According to DD-PBE0 on HSE06 geometries, a complex of substitutional In on the Sn site and substitutional In on the Sn site (InSn–InSn) in tetragonal rutile SnO₂ (charge 0, spin 1, about Cs symmetry, nucleus: Sn with 6 O at 2.01 to 2.13 Å, 2.13 Å from the atom with the most spin) (remark: the isotropic part lacks core polarization) has an isotropic component of the tin-119 hyperfine tensor of 74.6 MHz and an anisotropic ¹¹⁹Sn hyperfine coupling constant b (A∥ = a + 2b) of 3.18 MHz.